First-principles data

* amorphous HfO2/amorphous SiO2 heterostructure, mean line of the regular O atoms inside the amorphous SiO2 in a stack: r2SCAN ΔSCF on HSE06 geometries (remark: one small model of the interface; includes this model's interface dipole) binding energy (BE) of oxygen 1s electrons referred to the top of the valence band of amorphous HfO2, calibrated using one measured line 530.08 eV
* a-Si3N4 surface bearing 4.3 NH2 groups and 4.3 NH groups per nm², reaction [C2H3O2]* + HfI4 → I* + [C2H3O2]HfI3 at a full inhibitor layer of acetic acid (bound by AcOH + NH2* → C2H3O2* + NH3; 4.3 per nm²), less one molecule per cell,, 10 Pa gas pressure, 1.16 nm² cell: transition-state theory on r2SCAN+rVV10 (remark: not checked against measurements; its edge-sharing tetrahedra may be unusually reactive; one patch of a glass that a learned potential made; the slab has a lower form; with estimated vibrations) log10(ν / s⁻¹) of the reaction out of the adsorbed state at 250 °C 13.1, log10 of the first-order rate constant for reaction of the adsorbed species, in s⁻¹, at 250 °C -12.2
* siloxane-bridged (0001) surface of α-quartz SiO2, initially bare, after substitution of 2 Cl for each of 0.7 O atoms per nm², reaction O(surface) + 2 HCl(g) → 2 Cl(surface) + H2O(g), 1.44 nm² surface cell: RPBE//r2SCAN+rVV10 (remark: not checked against measurements) avg. reaction energy, zero to current coverage 0.64 eV
* the gas-phase abstraction Ni(dmap)2 + OH → Ni(CH3N(CH3)CH2C(CH3)O)(dmap) + H2O, dmap: 1-dimethylamino-2-propoxide: collision theory for hard spheres 5 Å across (remark: not checked against measurements; no saddle was found, and the real rate may be far lower) log10 of an upper limit on the rate constant (cm³ molecule⁻¹ s⁻¹) at 100 °C in the high-pressure limit -9.3, log10 of an upper limit on the rate constant (cm³ molecule⁻¹ s⁻¹) at 200 °C in the high-pressure limit -9.2, log10 of an upper limit on the rate constant (cm³ molecule⁻¹ s⁻¹) at 300 °C in the high-pressure limit -9.2, log10 of an upper limit on the rate constant (cm³ molecule⁻¹ s⁻¹) at 400 °C in the high-pressure limit -9.1